First-principles data

r2SCAN+rVV10 predicts that orthorhombic Al1 Ge3 O8 (No. 65) has a net magnetic moment of 0.00 μB/atom.
r2SCAN+rVV10 gives tetragonal Ba1 Bi2 Mg1 (No. 139) a net magnetic moment of 0.00 μB/atom.
optB86b-vdW gives orthorhombic Ga1 Pt4 Zn3 (No. 47) a net magnetic moment of 0.00 μB/atom.
r2SCAN+rVV10 predicts that AsSe (P21/c) has a net magnetic moment of 0.00 μB/atom.
DFT-r2SCAN gives orthorhombic Al2 Ge1 O5 (No. 62) a net magnetic moment of 0.00 μB/atom.
r2SCAN+U gives NiO (Fm-3m) a net magnetic moment of 0.00 μB/atom.
vdW-DF3-opt2 predicts that tetragonal Se2 Sr1 Te8 Y2 (No. 115) has a net magnetic moment of 0.00 μB/atom.
DFT-r2SCAN gives rock-salt InN a net magnetic moment of 0.00 μB/atom.
r2SCAN+rVV10 gives In2Se5 (C2) a net magnetic moment of 0.00 μB/atom.
r2SCANh predicts that rock-salt GaN (No. 225) has a net magnetic moment of 0.00 μB/atom.
r2SCAN+D4 gives rhombohedral Ag1 Sb1 Te3 (No. 166) a net magnetic moment of 0.00 μB/atom.
DFT-r2SCAN predicts that orthorhombic B2 O4 Sr1 (No. 56) has a net magnetic moment of 0.00 μB/atom.
DFT-r2SCAN predicts that orthorhombic Al1 Ge1 Pt2 Si1 Zn1 (No. 62) has a net magnetic moment of 0.00 μB/atom.
r2SCAN+rVV10 predicts that trigonal Ga1 H1 I1 P1 (No. 156) has a net magnetic moment of 0.00 μB/atom.
DFT-r2SCAN predicts that orthorhombic Ho1 Li1 Mg1 N4 W1 (No. 33) (remark: 4f moments left out) has a net magnetic moment of 0.00 μB/atom.
DFT-r2SCAN gives Si5Se6S4 (I-4) a net magnetic moment of 0.00 μB/atom.
DFT-r2SCAN gives hexagonal Au2 In1 Sb1 (No. 187) a net magnetic moment of 0.00 μB/atom.
r2SCAN+U gives orthorhombic Cr1 Gd2 O7 Ta1 (No. 74) (remark: the magnetic order is undecided) a net magnetic moment of 0.91 μB/atom.
DFT-r2SCAN predicts that half-Heusler LiAlGe has a net magnetic moment of 0.00 μB/atom.
DFT-r2SCAN gives rhombohedral In1 N4 Zr3 (No. 166) a net magnetic moment of 0.00 μB/atom.
DFT-r2SCAN predicts that Mg3Ta3W2Au4 (P4mm) has a net magnetic moment of 0.00 μB/atom.
DFT-r2SCAN predicts that Ca2YC6 (I4/mmm) has a net magnetic moment of 0.00 μB/atom.
r2SCAN+U gives spinel ZnFe2O4 (Fd-3m) a net magnetic moment of 0.00 μB/atom.
r2SCAN+U gives Ni2(TeO3)F2 (Pnma) a net magnetic moment of 0.00 μB/atom.